{"compound": "Sr2ZnSi2O7", "space_group": "P-421m", "method": "DFT-r2SCAN", "root-mean-square displacement of oxygen along the c axis at 298 K [Å]": 0.086, "r.m.s. amplitude of thermal vibration of O transverse to the c-axis at T = 298 K [Å]": 0.098}
{"compound": "Sn5O10P2", "space_group": "P-1", "system": "temperature: 300 K", "method": "DFT-r2SCAN", "lattice component of thermal conductivity (κl) [W/(m·K)]": 0.67, "isotope-pure lattice thermal conductivity (LTC) [W/(m·K)]": 0.67, "lattice thermal conductivity at a crystallite size of 100 nm [W/(m·K)]": 0.61, "lattice thermal diffusivity [mm²/s]": 0.38, "volumetric heat capacity at constant volume [MJ/(m³ K)]": 1.75, "heat-capacity-weighted anharmonic linewidth (% of frequency)": 4.5}